formula  system  method  remark  result
chlorine incorporated in place of oxygen in an amorphous oxide of In, Ga and Zn in the atomic ratio 2:2:1  at an O site originally bonded to Ga at 1.86 Å, In at 2.09 Å, In at 2.23 Å, Fermi level at the conduction band minimum, against ½Cl2 and ½O2  HISS  a learned potential made the glass; not checked against measurements; one site in one model  formation energy (charge +1) 1.50 eV
F on O's site in amorphous InGaZnO4 of low density (5.53 g/cm³)  at an O site originally bonded to Zn at 2.07 Å, In at 2.09 Å, In at 2.15 Å, Zn at 2.17 Å, Fermi level at the conduction band minimum, against ½F2 and ½O2  r2SCAN  a learned potential made the glass; not checked against measurements; one site in one model  formation energy (charge +1) -1.15 eV
amorphous SiO$_{2}$ surface with an OH density of 4.1 nm⁻²  (2,4-dimethylpentadienyl)(ethylcyclopentadienyl)ruthenium adsorbed, 1.45 nm² cell, gas at 10 Pa  transition-state theory on ωB97M-V//r2SCAN+rVV10  not checked against measurements; one patch of a glass that a learned potential made; the slab has a lower form  log10 of the equilibrium fractional coverage by the intact molecule, ignoring reactions (250 °C) -2.6
non-crystalline In-Ga oxide of metal composition In:Ga = 3:1  In atom (with a share of the trapped electrons; neighbours O at 2.07, 2.15, 2.16 and 2.19 Å; nearest metal In at 2.87 Å; 2.19 Å from the defect) at an O vacancy (charge 0; the missing O was bonded to 4 In; nearest metals In at 1.8 Å, In at 2.2 Å, In at 2.3 Å, In at 2.4 Å and Ga at 3.6 Å)  LAK on r2SCAN geometries  such values missed their lab check, which had only other elements; a learned potential made the glass  quadrupole coupling C_Q of ¹¹⁵In 240 MHz; field-gradient asymmetry η 0.69
non-crystalline In-Zn oxide of metal composition In:Zn = 1:5  O atom (bonded to 1 In and 3 Zn at 1.94 to 2.14 Å), defect-free, quenched sample 2  HSE06 on r2SCAN geometries  such values missed their lab check; a learned potential made the glass  quadrupole coupling C_Q of ¹⁷O 1.62 MHz
HfO$_{2}$ in the tetragonal P42/nmc phase  clamped to the polar phase's (001) plane at 0% biaxial strain, in its own lowest orientation  PBEsol  the same calculation in r2SCAN+rVV10 missed its lab check; functionals disagree widely  mean static permittivity (at fixed strain) 98.8; static permittivity normal to the film (at fixed strain, with its fourfold axis in the film's plane) 144.3; lowest principal static permittivity (at fixed strain) 17.6; middle principal static permittivity (at fixed strain) 134.4; highest principal static permittivity (at fixed strain) 144.3
Ta in place of one Mo atom in the top plane of the Mo(100) surface  -  rev-vdW-DF2  -  height of Ta above the clean surface's top atoms 0.10 Å; displacement of Ta from the lattice site 0.11 Å; distance from Ta to the nearest Mo 2.60 Å; Bader charge of Ta 0.33 e; largest displacement of a host atom 0.03 Å
amorphous In-Ga-Zn oxide (In:Ga:Zn = 1:3:6)  In atom (bonded to 6 O; 3.62 Å from the defect) at an O vacancy (charge 0; the missing O was bonded to 4 Zn; nearest metals Zn at 1.6 Å, Zn at 1.7 Å, Zn at 1.8 Å, Zn at 1.9 Å and Zn at 2.7 Å)  HSE06 on r2SCAN geometries  such values missed their lab check, which had only other elements; a learned potential made the glass  quadrupole coupling C_Q of ¹¹⁵In -125 MHz